According to DFT-PBEsol, rhombohedral strontium subnitride in R-3m has a formation energy from the elements of -0.7 eV atom⁻¹.

According to PET-OMat-S (machine-learned potential), Au4Al5Zn3 in P-42m has a Voigt–Reuss–Hill shear modulus of 7.96 GPa, an aggregate Young's modulus Y (VRH) of 23.18 GPa, a single-crystal elastic constant C11 of 94.13 GPa, a single-crystal elastic constant C12 of 84.60 GPa, a single-crystal elastic constant C13 of 80.92 GPa and a single-crystal elastic constant C33 of 97.83 GPa.

At the MACE-MPA-0 (machine-learned potential) level, rhombohedral Sn5Si9 in R3m (remark: without LO-TO splitting) shows a top zone-centre optical mode of 400 cm⁻¹.

According to DFT-PBE, ζ-dimanganese nitride in Pbcn has a computed bandgap of 0.0 eV.

At the DFT-PBEsol level, hexagonal Rh5B4 in P6_3/mmc (pressure: 4 GPa) shows a D(E) averaged from about 0.4 eV below to about 0.4 eV above E_F of 0.323 states/eV per atom.

Experiment gives S (Fddd) a Young's modulus of 19.4 GPa. Experiment gives S (amorphous, glassy) a shear modulus of 2.1 GPa (273 K). At the vdW-DF-cx level, S in P3121 shows a Voigt–Reuss–Hill shear modulus of 9.41 GPa, an aggregate Young's modulus Y (VRH) of 23.65 GPa, a single-crystal elastic constant C11 of 14.06 GPa, a single-crystal elastic constant C12 of 4.44 GPa and a single-crystal elastic constant C13 of 12.95 GPa.

Experiment gives Si (diamond, Fd-3m) a Debye temperature of 640 K (300 K). According to Stillinger-Weber (force field), open-framework silicon (Si24) has a Θ_D (elastic) of 487.6 K.

According to DFT-PBE, Zn2SSe in R3m (remark: doubtful: it includes the strain energy of another functional's geometry) has a relative energy vs. the Pmn21 polymorph of -1.09 meV/atom.